Calculated properties

- monoclinic FrNbOBr₄ (space group C2, No. 5), neutral Br vacancy (site 1 of 2), 35-atom supercell: DFT (r2SCAN) total magnetization of the cell 1 μB
- tetragonal Ba₃Hf₂O₇ (space group I4/mmm, No. 139), Lu-for-Hf substitution, sublattice concentration 1/4: WC (remark: doubtful: the moment doesn't fit the electron count, so bands are partly filled on this k-mesh) total magnetization of the cell 0.557 μB, maximum local spin moment 0.089 μB
- monoclinic HfZr₂TiS₈ (space group Cm, No. 8), neutral S vacancy (site 6 of 8), 24-atom supercell: rVV10 (remark: doubtful: the moment doesn't fit the electron count, so bands are partly filled on this k-mesh) total magnetization of the cell 1.372 μB, maximum local spin moment 0.211 μB
- rhombohedral CdAlSbTe (space group R3m, No. 160), Bi-for-Te substitution, sublattice concentration 1/7: r²SCAN+D3(BJ)-ATM (remark: doubtful) total magnetization of the cell 0.500 μB, maximum local spin moment 0.104 μB
- alpha-B (space group R-3m), Be substituting for B (6-fold site), 8.33% Be: DFT (PBEsol) (remark: doubtful: the moment doesn't fit the electron count, so bands are partly filled on this k-mesh) total magnetization of the cell 0.517 μB, maximum local spin moment 0.051 μB
- orthorhombic In₂Ga₅As₆Sb (space group Imm2, No. 44), neutral As vacancy (site 6 of 6), 28-atom supercell: DFT (PBEsol) (remark: doubtful) total magnetization of the cell 0.359 μB, maximum local spin moment 0.033 μB
- α-La₂W₂O₉, Lu-for-W substitution (6-fold site), sublattice concentration 1/4: DFT (PBEsol) total magnetization of the cell 3 μB, maximum local spin moment 0.564 μB
- monoclinic Sr₄BiBr₅ (space group C2/m, No. 12), neutral Br vacancy (site 2 of 3), 30-atom supercell: AM05 (remark: doubtful: a missing or small moment may come from starting with too little spin, or none) total magnetization of the cell 0.000 μB, maximum local spin moment 0.000 μB
- In2Ga3Al3P8 (space group Pm), Ti substituting for Al (site 2 of 3), 1 in 6: DFT (r2SCAN) total magnetization of the cell 1 μB, maximum local spin moment 0.780 μB
- SrY2F8 (space group C2), O substituting for F (site 3 of 4), 1 in 24: DFT (r2SCAN) total magnetization of the cell 1 μB, maximum local spin moment 0.874 μB
- orthorhombic BeSiN₂ (space group Pna2₁, No. 33), Au-for-Be substitution, sublattice concentration 1/8: optB86b-vdW total magnetization of the cell 0.999 μB, maximum local spin moment 0.358 μB
- 4H-ZnS (space group P6₃mc, No. 186), Hf-for-Zn substitution (site 2 of 2), sublattice concentration 1/16: DFT (PBEsol) (remark: doubtful: the moment doesn't fit the electron count, so bands are partly filled on this k-mesh) total magnetization of the cell 1.853 μB, maximum local spin moment 0.636 μB
- rhombohedral TiBi₂FeO₆ (space group R3, No. 146), neutral Bi vacancy (site 2 of 2), 30-atom supercell: TM (remark: doubtful) total magnetization of the cell 1 μB, maximum local spin moment 1.032 μB
- Rb2YScSe4 (space group P2/m), Zr substituting for Sc, 1 in 4: r²SCAN+D3(BJ)-ATM total magnetization of the cell 1 μB, maximum local spin moment 0.501 μB
- triclinic BaBi₂F₁₂ (space group P1̄, No. 2), neutral F vacancy (site 5 of 6), 30-atom supercell: r²SCAN+rVV10 total magnetization of the cell 1 μB, maximum local spin moment 0.209 μB
- Ag2WSe4, Ta substituting for W in a sheet, 1 in 4: hybrid DFT (HSE06) (remark: doubtful) total magnetization of the cell 0.999 μB
- rhombohedral SnS₂ (space group R3̄m, No. 166), vanadium-for-Sn substitution (site 2 of 2), sublattice concentration 1/12: r²SCAN+D3(BJ) (remark: doubtful) total magnetization of the cell 1 μB, maximum local spin moment 1.103 μB
- monoclinic GaAlP₂ (space group C2, No. 5), Mg-for-Al substitution (site 2 of 4), sublattice concentration 1/8: M06-SX (remark: doubtful) total magnetization of the cell 0.258 μB, maximum local spin moment 0.052 μB
- Ba2Pd4SbS7 (space group P1), far pair: DFT (r2SCAN) (remark: doubtful) total magnetization of the cell 0.333 μB, maximum local spin moment 0.088 μB
- rhombohedral Sr₃CoRuO₆ (space group R3̄c, No. 167), Nb-for-Ru substitution, sublattice concentration 1/4: vdW-DF-C09 total magnetization of the cell 17 μB, maximum local spin moment 2.531 μB
- BaHOCl (space group Pnma), neutral Cl vacancy, 32-atom cell: AM05 total magnetization of the cell 1 μB, maximum local spin moment 0.185 μB
- monoclinic RaCuB₂O₅ (space group C2, No. 5), neutral native Cu interstitial, 27-atom supercell: DFT (r2SCAN) (remark: doubtful) total magnetization of the cell 2 μB
- monoclinic SrV₂O₅ (space group P2₁/m, No. 11), neutral O vacancy (next to 3 V), 32-atom supercell: TASK total magnetization of the cell 0.000 μB, maximum local spin moment 1.144 μB
- orthorhombic ZrW₂O₈ (space group Pmn2₁, No. 31), F-for-O substitution (site 4 of 6), sublattice concentration 1/32: DFT (PBEsol) total magnetization of the cell 1 μB, maximum local spin moment 0.221 μB
- monoclinic BaCaCoN₂ (space group C2/m, No. 12), S-for-N substitution (5-fold site), dopant: S, 12.5%: HSE03 total magnetization of the cell 7 μB, maximum local spin moment 1.819 μB
- tetragonal WFePd₆ (space group P4/mmm, No. 123), Ni-for-Fe substitution, sublattice concentration 1/4: hybrid DFT (HSE06) total magnetization of the cell 14.5 μB, maximum local spin moment 3.692 μB
- hexagonal NbAu₂ (space group P6/mmm, No. 191), Mn-for-Nb substitution, sublattice concentration 1/9: OFR2 (remark: doubtful) total magnetization of the cell 4.25 μB
- rhombohedral Ti₄SnTe₈ (space group R3̄m, No. 166), neutral N interstitial, 26-atom supercell: vdW-DF2 (remark: doubtful: the moment doesn't fit the electron count, so bands are partly filled on this k-mesh) total magnetization of the cell 0.675 μB, maximum local spin moment 0.349 μB
- monoclinic RbTlS₅ (space group Cm, No. 8), Cl-for-S substitution (site 3 of 3), sublattice concentration 1/20: DFT (r2SCAN) total magnetization of the cell 1 μB, maximum local spin moment 0.205 μB
- RbKLi2Se2 (space group P4mm), As substituting for Se (site 2 of 2), 1 in 8: hybrid DFT (HSE06) total magnetization of the cell 1 μB, maximum local spin moment 0.453 μB
- Bi4Si3O12 (space group I-43d), Pd substituting for Si, 1 in 6: DFT (r2SCAN) total magnetization of the cell 2 μB, maximum local spin moment 0.727 μB
- tetragonal Cs₂HfBrI₅ (space group I4mm, No. 107), Te-for-Br substitution, sublattice concentration 1/4: DFT (PBEsol) total magnetization of the cell 1 μB, maximum local spin moment 0.378 μB